Within PBEsol+D3, the neutral Cl vacancy (VCl) (next to 3 Cd) in a sheet of Cd₂MgCl₆ (simulation box of 27 atoms) (remark: doubtful) is found to have a total spin moment m_s of the cell of 0.000 Bohr magnetons and a maximum spin magnetic moment on a single atom of 0.000 Bohr magnetons.

Within DFT (PBEsol), N incorporated on the O sublattice (NO) in Au₅Rb₇O₂ [Immm, no. 71] (1 out of 4) is found to have a total spin moment m_s of the cell of 1 Bohr magnetons and a maximum spin magnetic moment on a single atom of 0.538 Bohr magnetons.

Vanadium incorporated on the Pt sublattice (site 1 of 2) in a sheet of Pt₂SnTiSe₈ (1 out of 6) was studied in mBEEF, where its total spin moment m_s of the cell equals 1 Bohr magnetons and its maximum spin magnetic moment on a single atom equals 1.476 Bohr magnetons.

Ge incorporated on the Al sublattice (GeAl) in lanthanum aluminium oxide [Imma, no. 74] (x_Ge = 25%) was studied in DFT (PBEsol) (remark: doubtful), where its total spin moment m_s of the cell equals 0.388 Bohr magnetons and its maximum spin magnetic moment on a single atom equals 0.055 Bohr magnetons.

The neutral Mg vacancy (VMg) in Mg₂CaS₃ [Immm, no. 71] (simulation box of 30 atoms) was studied in DFT (PBEsol) (remark: doubtful), where its total spin moment m_s of the cell equals 0.442 Bohr magnetons and its maximum spin magnetic moment on a single atom equals 0.067 Bohr magnetons.

Re substituting for Zn in ZnMoO4 [P2/c] (1 in 4) was studied in HLE16, where its total spin moment m_s of the cell equals 1.002 Bohr magnetons.

Sc incorporated on the Sr sublattice (ScSr) in antiferrodistortive strontium titanium trioxide (1 out of 8) was studied in DFT (PBEsol) (remark: doubtful), where its total spin moment m_s of the cell equals 0.141 Bohr magnetons and its maximum spin magnetic moment on a single atom equals 0.013 Bohr magnetons.

Within MS-B86bl, C substituting for N in ZnN2F2 [C2/m] (1 in 14) is found to have a total spin moment m_s of the cell of 1 Bohr magnetons and a maximum spin magnetic moment on a single atom of 0.349 Bohr magnetons.